| crystal | case | method | remark | shortest bond length Si-N [Å] | longest bond length Si-N [Å] |
|---|---|---|---|---|---|
| pristine β-Si3N4(0001) | surface Si atom (bonded to 4 N; 0.2 Å below the adsorbate-free surface's top heavy atom) beside reacted SF6 (split into F2S (on N) and 4 × F (on Si)), θ = 0.67 nm⁻² | r2SCAN+rVV10 | the surface is metastable, as it has a lower form; other products may be lower | 1.70 | 1.74 |